First-principles data

Task: estimate the r²SCAN result for SrLaNi2Sb2 (P-3m1).
Answer: 11 component of the elastic stiffness tensor in Voigt notation 131 GPa, 12 component of the elastic stiffness tensor in Voigt notation 78.2 GPa, 13 component of the elastic stiffness tensor in Voigt notation 38.6 GPa, 33 component of the elastic stiffness tensor in Voigt notation 97.3 GPa, 44 component of the elastic stiffness tensor in Voigt notation 35.6 GPa and 14 component of the elastic stiffness tensor in Voigt notation -3.2 GPa

Task: estimate the r²SCAN result for YCu2Al2 (I4/mmm).
Answer: electric field gradient Vzz at Al -0.85 ×10²¹ V/m², electric field gradient asymmetry η at the aluminum nucleus 0.00, magnitude of e²qQ/h at the Al site 3.00 MHz and highest pure quadrupole resonance frequency of aluminum 0.901 MHz

Q: What does r²SCAN give for Li4RaP2 (R-3m)?
A: The ΔE_hull is 0.0 meV/atom, the cohesive energy is 2.97 eV per atom, the calculated density is 3.75 g/cm^3 and the E_form (SOC) is -0.889 eV per atom.

Task: estimate the r²SCAN result for Tb2CuGe4O12 (P-1).
Answer: Pugh ratio (K/G) 2.36, longitudinal elastic wave velocity (vl) 5.31 km s⁻¹, transverse acoustic velocity 2.76 km s⁻¹, average sound velocity 3.09 km s⁻¹, ΘD 389 K and minimum lattice thermal conductivity 1.1 W/m·K

Task: estimate the r²SCAN result for Rb3Na3ZnF8 (R-3m).
Answer: electric field gradient Vzz at Rb -11.9 ×10²¹ V/m², electric field gradient asymmetry η at the rubidium nucleus 0.01, magnitude of e²qQ/h at the Rb site 38.5 MHz, highest pure quadrupole resonance frequency of rubidium 19.2 MHz, electric field gradient Vzz at Na 1.08 ×10²¹ V/m² and electric field gradient asymmetry η at the sodium nucleus 0.05

Task: estimate the r²SCAN result for Mg5Zn6Al (Immm).
Answer: g(EF) 0.29 per eV per atom

Q: What does r2SCAN+rVV10 give for C18H18N2S2 (Cc)?
A: The electron effective mass is 3.30 mₑ.

Task: estimate the r2SCAN+rVV10 result for CsRbEu2Sb2 (P4mm).
Answer: average Bader volume per Cs atom 45.1 Å³, average Bader volume per Rb atom 35.5 Å³, average Bader volume per Eu atom 25.9 Å³ and average Bader volume per Sb atom 64.8 Å³

Task: estimate the r²SCAN result for LiZrO(PO4) (C2/c).
Answer: ΔE_hull 41 meV/atom, cohesive energy 6.07 eV per atom and calculated density 3.45 g/cm^3

Task: estimate the HSE06 result for Na2Pu2TiSe6 (C2/m).
Answer: calculated direct band gap 1.16 eV

Task: estimate the r²SCAN result for Hf5Zr2Co2Pd (P4/mbm).
Answer: bulk resistivity times mean free path along the axis where the product is largest 29.3 ×10⁻¹⁶ Ω m²

Task: estimate the r²SCAN result for Ba3Tm2ReO9 (P-3m1).
Answer: orbital-resolved DOS at EF for Ba 5d (eV⁻¹ per Ba atom) 0.035, orbital-resolved DOS at EF for Tm 5d (eV⁻¹ per Tm atom) 0.043, orbital-resolved DOS at EF for Re 5d (eV⁻¹ per Re atom) 1.06 and orbital-resolved DOS at EF for O 2p (eV⁻¹ per O atom) 0.073